Formula; Space group; Case; Theory; Remark; Result
Si–N bond-breaking reaction of Si(NH₂)(OH)₂-NH₂ (a cluster representing silicon nitride) with HF and HCl in water; -; 3 further explicit waters, etchant at 1 mol/L, its parts already together, associative path; LC-ωPBE-D3(BJ)/SMD//B3LYP-D4; this method missed its lab check; "ΔG(INT3, adduct) vs. separated reactants at 25 °C -112.1 kJ mol⁻¹; Gibbs free energy of the fourth transition state (Si-N bond cleavage) relative to the separated reactants at 25 °C -66.8 kJ mol⁻¹; Gibbs energy ΔG of the post-reactive complex relative to the reactants at infinite separation (25 °C) -152.7 kJ mol⁻¹"
bromellite (BeO); -; Au on the Be site (AuBe); HSE06; -; "distance between Au and its nearest neighbor O in the +2 charge state 1.95 Å; displacement of Au from the lattice site in charge state +2 0.29 Å; distance between Au and its nearest neighbor O in the +1 charge state 1.96 Å; displacement of Au from the lattice site in charge state +1 0.21 Å; distance between Au and its nearest neighbor O in the 0 charge state 2.03 Å; displacement of Au from the lattice site in charge state 0 0.10 Å"
beta-SiC; -; vacancy–C complex (VSi–CSi), 3C polytype, charge -1, Cs symmetry; PBEsol at r²SCAN's lattice; -; d_min(C–C) at the defect 1.562 Å
α-cristobalite SiO₂(101) surface with 4.9 single silanol groups/nm²; -; "reaction O-H* + Si2Cl6 + NH3 → O-Si(SiCl3)Cl2* + NH3·HCl (first ligand exchange; SiCl3 = trichlorosilyl), 1.63 nm² cell"; rev-vdW-DF2//r²SCAN+rVV10; "r2SCAN+rVV10 missed its lab check on barriers; the saddle covers only part of the step"; "E_a (from the adsorbed state) 0.36 eV; energy of the transition state with respect to the infinitely separated reactants -0.98 eV"
interstitially incorporated Ti in amorphous Ru₄₆W₂₈N₂₆; -; relaxed from the largest voids, mean over sites; PBEsol on r²SCAN geometries; "not checked against measurements; a learned potential made the glass; the glass settled further at some sites"; solution energy referenced to bulk Ti -1.84 eV
abstraction Al(C₂H₅)₃(g) + CF₃(g) → Al(CH₃CH)(C₂H₅)₂(g) + CHF₃(g); -; -; CCSD(T)//ωB97X-D3(BJ); -; H(products) − H(reactants) at 298 K -60.8 kJ mol⁻¹
alpha-AlF₃; #167; Ca on the Al site (CaAl); HSE06; not checked against measurements; luminescence band width at 300 K for capture of an electron by the defect with charge 0 1.09 eV
amorphous In-Ga oxide (In:Ga = 1:1); -; "O atom (bonded to 1 In and 2 Ga; 3.84 Å from the defect) (the higher in coupling of 2 such) at an O vacancy with one H 2.4 Å away (charge -1; as H on metal; the missing O was bonded to 1 In and 2 Ga; the metals nearest to the vacant site are Ga at 1.3 Å, In at 1.9 Å, Ga at 2.2 Å, Ga at 3.6 Å and In at 3.6 Å)"; r²SCAN; "such values missed their lab check; a learned potential made the glass; metals trap two of the electrons, and in HSE06 such forms are almost never as stable as charge +1"; "electric quadrupole coupling constant C_Q of the O-17 nucleus 5.47 MHz; EFG asymmetry parameter η 0.08"
amorphous ternary oxide containing indium and gallium in a mole ratio of 1 to 2; -; "O atom (neighbours Ga at 1.89 Å (which has 5 O), Ga at 2.07 Å (5 O), In at 2.09 Å (5 O), In at 2.22 Å (6 O); 3.97 Å from the defect) at an O vacancy (charge +2; the missing O was bonded to 2 In and 1 Ga; nearest metals Ga at 2.1 Å, In at 2.4 Å, In at 2.7 Å, Ga at 3.0 Å and Ga at 3.4 Å)"; LAK with a full core hole on r²SCAN geometries; "such values missed their lab check; a learned potential made the glass"; "O K-edge XANES onset shift (same atom, with defect minus without) 0.72 eV; O K-edge XAS centroid shift vs. the same atom in the defect-free structure 0.48 eV"
CHF₃ on the chlorinated monoclinic HfO₂(1̄11) slab, terminal Cl at 2.3 nm⁻² and bridging Cl at 6.9 nm⁻²; -; coverage 0.76 per nm², intact; r²SCAN+rVV10; not checked against measurements; adsorption energy (negative if bound) -0.26 eV
diffusion of the Ru vacancy along the coincidence interface of RuAl(110) with N-terminated TiN(111); -; matched at 13:21 surface cells, rotated by 11.3°, TiN strained by 1.7% and -1.2%; r²SCAN; "this method missed its lab check; an idealized interface"; defect segregation energy with respect to bulk RuAl (negative = bound) -2.06 eV
β-Si₃N₄; -; C–C complex (CSi–CSi), net spin 1 μB at charge +1 and 0 μB at charge 0, in a metastable form at charge 0; r²SCAN; "the pair isn't bound at some charges; from an extrapolated curve; such values missed their lab check"; "Franck–Condon relaxation energy in charge state +1 after a vertical transition from charge state 0 0.89 eV; S (q = +1, from the q = 0 geometry) 11"